Simulation summary

amorphous In-Ga mixed oxide with a molar In-to-Ga ratio of 2:1, In atom (bonded to 5 O; 2.52 Å from the defect) at interstitial H (charge -1; as a hydroxyl; nearest metals Ga at 2.4 Å, In at 2.5 Å, In at 2.6 Å, In at 2.6 Å and In at 2.9 Å); LAK on r2SCAN geometries (remark: such values missed their lab check, which had only other elements; a learned potential made the glass; it may ionize in a larger cell; metals trap two of the electrons, and in HSE06 such forms are almost never as stable as charge +1); quadrupole coupling constant C_Q of ¹¹⁵In: 189 MHz